Within r2SCAN, an O atom (bonded to 1 In and 2 Ga; 2.57 Å from the defect) at an O vacancy (charge +2; the missing O was bonded to 3 In; nearest metals In at 2.3 Å, In at 2.5 Å, In at 2.7 Å, Ga at 3.2 Å and Ga at 3.6 Å) in reduced-density amorphous InGaZnO$_{4}$ (ρ = 4.75 g cm⁻³) (remark: not checked against measurements; a learned potential made the glass; without the cell's charged background, about 0.2 eV higher per unit of positive charge; with the core hole its sign may differ) is found to have an initial-state O 1s binding-energy shift (relative to its element's mean in the defect-free film) of 0.83 eV and an initial-state O 1s binding-energy shift (relative to the same atom without the defect) of 0.18 eV.

An O atom (of a hydroxyl; neighbours Zn at 2.07 Å (which has 4 O), Zn at 2.11 Å (4 O), In at 2.23 Å (5 O); H at 0.992 Å; 0.99 Å from the defect) at interstitial H (charge -1; as a hydroxyl; nearest metals Zn at 2.1 Å, In at 2.4 Å, Zn at 2.5 Å, Zn at 2.6 Å and Zn at 2.9 Å) in amorphous oxide with a metal composition of In:Ga:Zn = 5:1:6 was studied in r2SCAN (remark: not checked against measurements; a learned potential made the glass; the structure isn't a minimum in HSE06; it may ionize in a larger cell; metals trap two of the electrons, and in HSE06 such forms are almost never as stable as charge +1; includes a lasting rearrangement of the glass; without the cell's charged background, about 0.2 eV higher per unit of positive charge; with the core hole its sign may differ), where its initial-state O 1s binding-energy shift (relative to its element's mean in the defect-free film) equals 1.25 eV and its initial-state O 1s binding-energy shift (relative to the same atom without the defect) equals 1.41 eV.

An O atom (bonded to 2 In and 2 Zn; 2.84 Å from the defect) at an O vacancy (charge +2; the missing O was bonded to 1 Ga and 2 Zn; nearest metals Zn at 2.4 Å, Ga at 2.5 Å, Zn at 2.7 Å, Zn at 3.0 Å and Zn at 3.4 Å) in amorphous In-Ga-Zn oxide (In:Ga:Zn = 5:1:3) was studied in r2SCAN (remark: not checked against measurements; a learned potential made the glass; includes a lasting rearrangement of the glass; without the cell's charged background, about 0.2 eV higher per unit of positive charge; with the core hole its sign may differ), where its initial-state O 1s binding-energy shift (relative to its element's mean in the defect-free film) equals 0.65 eV and its initial-state O 1s binding-energy shift (relative to the same atom without the defect) equals 0.40 eV.

An O atom (bonded to 3 Ga; 3.52 Å from the defect) at an O vacancy holding one H (charge +1; as H on metal; the missing O was bonded to 1 In, 2 Ga and 1 Zn; nearest metals Ga at 1.8 Å, Ga at 2.1 Å, In at 2.2 Å, Zn at 2.4 Å and Zn at 3.6 Å) in amorphous oxide with a metal composition of In:Ga:Zn = 1:2:1 was studied in r2SCAN (remark: not checked against measurements; a learned potential made the glass; without the cell's charged background, about 0.2 eV higher per unit of positive charge; with the core hole its sign may differ), where its initial-state O 1s binding-energy shift (relative to its element's mean in the defect-free film) equals 0.23 eV and its initial-state O 1s binding-energy shift (relative to the same atom without the defect) equals 0.37 eV.

Within r2SCAN, an O atom (bonded to 1 In, 1 Ga and 2 Zn; 3.59 Å from the defect) at an O vacancy holding one H (charge -1; as H on metal; the missing O was bonded to 1 In and 2 Ga; nearest metals Ga at 1.4 Å, In at 1.9 Å, Ga at 2.1 Å, In at 3.4 Å and Ga at 3.5 Å) in amorphous oxide with a metal composition of In:Ga:Zn = 1:4:1 (remark: not checked against measurements; a learned potential made the glass; metals trap two of the electrons, and in HSE06 such forms are almost never as stable as charge +1; without the cell's charged background, about 0.2 eV higher per unit of positive charge; with the core hole its sign may differ) is found to have an initial-state O 1s binding-energy shift (relative to its element's mean in the defect-free film) of -0.01 eV and an initial-state O 1s binding-energy shift (relative to the same atom without the defect) of 0.04 eV.

Within r2SCAN, an O atom (bonded to 1 Ga and 2 Zn; to 2 Ga and 2 Zn without the defect; 2.68 Å from the defect) at interstitial H (charge -1; as H on metal; nearest metals Zn at 1.8 Å, In at 1.8 Å, Ga at 2.6 Å, Zn at 2.9 Å and Zn at 3.0 Å) in amorphous oxide with a metal composition of In:Ga:Zn = 1:3:2 (remark: not checked against measurements; a learned potential made the glass; usually not the lowest form at this charge; without the cell's charged background, about 0.2 eV higher per unit of positive charge; with the core hole its sign may differ) is found to have an initial-state O 1s binding-energy shift (relative to its element's mean in the defect-free film) of -0.34 eV and an initial-state O 1s binding-energy shift (relative to the same atom without the defect) of -0.02 eV.

Within r2SCAN, an O atom (bonded to 3 Zn; 3.47 Å from the defect) at an O vacancy (charge 0; the missing O was bonded to 1 In and 3 Zn; nearest metals Zn at 1.7 Å, Zn at 1.8 Å, Zn at 2.1 Å, In at 2.2 Å and Zn at 2.9 Å) in amorphous oxide of In and Zn in the atomic ratio 1:5 (remark: not checked against measurements; a learned potential made the glass; it may ionize in a larger cell; with the core hole its sign may differ) is found to have an initial-state O 1s binding-energy shift (relative to its element's mean in the defect-free film) of -0.57 eV and an initial-state O 1s binding-energy shift (relative to the same atom without the defect) of -0.09 eV.